Arsenic-site sulfur in Al3N2As (Cm, no. 8) (substitution level 1/5) was studied in SevenNet-l3i5 (machine-learned potential), where its substitution energy equals -1.24 eV.
Within SevenNet-0 (machine-learned potential), germanium-site gallium (site 1 of 2) in ScGe2SbTe5 (P3m1, no. 156) (substitution level 1/8) (remark: doubtful: it includes the strain energy of another functional's geometry) is found to have a substitution energy of -0.07 eV.
Within LDA, Cu substituting for Mg (site 2 of 2) in CdMg3O4 (P-4m2) (1 in 12) (remark: doubtful: it includes the strain energy of another functional's geometry) is found to have a substitution energy of 4.93 eV.
Al substituting for Si in Pd6GeSi2 (P31m) (1 in 6) was studied in PBEsol, where its substitution energy equals -0.26 eV.
Selenium-site bromine in stannite SnZnCu2Se4 (substitution level 1/16) was studied in MACE-MPA-0 (machine-learned potential), where its substitution energy equals 0.10 eV.
C substituting for N (next to 2 Al and 2 Ga) in GaAl2N3 (Cmc21) (1 in 18) was studied in PBEsol, where its substitution energy equals 4.56 eV.
Silicon-site aluminum (site 4 of 13) in ordered Ge0.1875Si0.8125 (P1, no. 1) (substitution level 1/26) was studied in r2SCAN, where its substitution energy equals 0.77 eV.
Hafnium-site indium in HfSnGe2 (R3m, no. 160) (substitution level 1/7) was studied in r2SCAN, where its substitution energy equals 0.06 eV.